DFT results

Calculations on the gas-phase reaction Mo(MeCp)(CO)(NO) + SiH3NHSiH3 → MoH(N(SiH3)2)(MeCp)(CO)(NO) (second reactant: a molecular model of an imide bridge; surface modeled: silicon nitride) with ωB97X-D3(BJ) (remark: the path may end in a higher isomer of the product) yield a reaction entropy at 298 K and 1 bar of -200.2 J/(mol K) and a zero-point contribution to the reaction enthalpy of 0.3 kJ/mol.
Calculations on the gas-phase silylation MoH2Cp2 + Si2Cl6 → MoH(SiCl3)Cp2 + SiHCl3 with ωB97X-D3(BJ) yield a reaction entropy at 298 K and 1 bar of -5.2 J/(mol K) and a zero-point contribution to the reaction enthalpy of 4.2 kJ/mol.
Calculations on the gas-phase ligand exchange NbBr5 + SiH2I2 → NbBr4I + SiH2BrI with ωB97X-D3(BJ) yield a reaction entropy at 298 K and 1 bar of 13.7 J/(mol K) and a zero-point contribution to the reaction enthalpy of 0.4 kJ/mol.
Calculations on the gas-phase addition W((CH3)3CN)2(N(CH3)2)2 + N2H4 → W((CH3)3CNH)((CH3)3CN)(N(CH3)2)2(NH2NH) with ωB97X-D3(BJ) yield a reaction entropy at 298 K and 1 bar of -197.0 J/(mol K) and a zero-point contribution to the reaction enthalpy of 8.2 kJ/mol.
With ωB97X-D3(BJ), we obtain for the reaction of Ga(CH3)3 with HBr to form Ga(CH3)2Br and CH4 in the gas phase a reaction entropy at 298 K and 1 bar of -7.8 J/(mol K) and a zero-point contribution to the reaction enthalpy of 12.2 kJ/mol.
With ωB97X-D3(BJ), we obtain for the gas-phase protolysis Pt(CH3)2(cod) + (CH3)2NNH2 → Pt(CH3N(CH3)NH)(CH3)(cod) + CH4 (cod: 1,5-cyclooctadiene) a reaction entropy at 298 K and 1 bar of -44.7 J/(mol K) and a zero-point contribution to the reaction enthalpy of -4.8 kJ/mol.
With ωB97X-D3(BJ), we obtain for the gas-phase reaction between Ti(CH3)Cl3 and SiCl3 yielding Ti(CH3)Cl2 and SiCl4 by abstraction a reaction entropy at 298 K and 1 bar of 1.0 J/(mol K) and a zero-point contribution to the reaction enthalpy of -1.9 kJ/mol.
With ωB97X-D3(BJ), we obtain for the gas-phase silylation MoO2(acac)2 + SiHCl3 → MoO2(SiCl3)(acac) + Hacac (Hacac: acetylacetone (enol), acac: acetylacetonate) (remark: a species has a lower, rearranged form) a reaction entropy at 298 K and 1 bar of 31.6 J/(mol K) and a zero-point contribution to the reaction enthalpy of 4.5 kJ/mol.